Calculated properties

PET-MAD-S 1.6 (machine-learned potential) run on TiTa5Al2C4 (space group No. 164), neutral Ta-on-Al antisite defect (Ta_Al), pure-element reservoirs, 48-atom supercell finished: formation energy = 0.9 eV
MACE-MPA-0 (machine-learned potential) run on RuNiSi (space group No. 156) finished: compression modulus = 238 GPa